Simulation summary

According to transition-state theory on RPBE//r²SCAN+rVV10, the etch step (*Si)(*SiH)SiCl2 + Cl2(g) → (*SiH)SiCl3 + *SiCl (Cl2 breaking the Si-Si back bond; once the site has reacted with 1 HCl) on H-Si(110) surface with each top Si atom singly terminated (simulation cell of 1.25 nm²) (remark: r2SCAN+rVV10 missed its lab check on barriers; a lower path may exist) has a log10 of the elementary-step rate per free surface site in s⁻¹ from the gas at p = 1 Torr and T = 25 °C of -25.4, a log10 of the elementary-step rate per free surface site in s⁻¹ from the gas at p = 1 Torr and T = 250 °C of -13.4 and a log10 of the elementary-step rate per free surface site in s⁻¹ from the gas at p = 1 Torr and T = 600 °C of -6.9.

At the transition-state theory on HSE06-D3(BJ)//r²SCAN+rVV10 with a CCSD(T) cluster correction level, the etch step (*O)3SiCl + Cl2(g) → (*O)2SiCl2 + *OCl (Cl2 breaking the Si-O back bond) on a-SiO2 surface with OH coverage of 4.1 nm⁻² (initial d(Si-O) = 1.61, 1.63, 1.64 Å and d(Si-Cl) = 2.01 Å at the reacting Si, 1.64 Å bond broken, cell area 1.45 nm²) (remark: r2SCAN+rVV10 missed its lab check on barriers; a lower path may exist; one patch of a glass that a learned potential made; one site of one small amorphous model; the surface is metastable, as it has a lower form) shows a log10 of the elementary-step rate per free surface site in s⁻¹ from the gas at p = 1 Torr and T = 25 °C of -50.1, a log10 of the elementary-step rate per free surface site in s⁻¹ from the gas at p = 1 Torr and T = 250 °C of -27.5, a log10 of the elementary-step rate per free surface site in s⁻¹ from the gas at p = 1 Torr and T = 600 °C of -15.3, a base-10 logarithm of the first-order rate constant in s⁻¹ for reaction of the adsorbed reactant at 25 °C of -48.0, a base-10 logarithm of the first-order rate constant in s⁻¹ for reaction of the adsorbed reactant at 250 °C of -22.3 and a base-10 logarithm of the first-order rate constant in s⁻¹ for reaction of the adsorbed reactant at 600 °C of -8.6.

According to transition-state theory on HSE06-D3(BJ)//r²SCAN+rVV10, the etch step (*Ge)2(*GeCl)GeCl + H2O(g) → (*Ge)2(*GeCl)Ge(OH) + HCl(g) (H2O replacing Cl) on (2×1) Ge(100) with one chlorine atom chemisorbed on each atom of the surface dimers (simulation cell of 1.28 nm²) (remark: r2SCAN+rVV10 missed its lab check on barriers; the products lie above the transition state) has a log10 of the elementary-step rate per free surface site in s⁻¹ from the gas at p = 1 Torr and T = 25 °C of -5.5, a log10 of the elementary-step rate per free surface site in s⁻¹ from the gas at p = 1 Torr and T = 250 °C of -2.4, a log10 of the elementary-step rate per free surface site in s⁻¹ from the gas at p = 1 Torr and T = 600 °C of -0.6, a base-10 logarithm of the first-order rate constant in s⁻¹ for reaction of the adsorbed reactant at 25 °C of -2.8, a base-10 logarithm of the first-order rate constant in s⁻¹ for reaction of the adsorbed reactant at 250 °C of 3.5 and a base-10 logarithm of the first-order rate constant in s⁻¹ for reaction of the adsorbed reactant at 600 °C of 6.8.

According to transition-state theory on rev-vdW-DF2//r²SCAN+rVV10, the reaction AsH3(g) → AsH2* + H* (dissociative adsorption) at neighbouring atoms of two dimers in one row (bare Ge and bare Ge) on clean Si(001)-2×1 (2.36 nm² cell) (remark: r2SCAN+rVV10 missed its lab check on barriers; a state with two lone dangling bonds may have a lower, spin-polarized form) has a common logarithm of the barrier-crossing frequency per free site, in s⁻¹, from the gas at 1 Torr and 400 °C of 3.9, a common logarithm of the barrier-crossing frequency per free site, in s⁻¹, from the gas at 1 Torr and 600 °C of 3.6, a common logarithm of the barrier-crossing frequency per free site, in s⁻¹, from the gas at 1 Torr and 800 °C of 3.4, a common logarithm of the barrier-crossing frequency per free site, in s⁻¹, from the gas at 1 Torr and 1000 °C of 3.3, a log₁₀ of the first-order rate constant for reaction from the adsorbed state, in s⁻¹, at 400 °C of 9.5 and a log₁₀ of the first-order rate constant for reaction from the adsorbed state, in s⁻¹, at 600 °C of 10.1.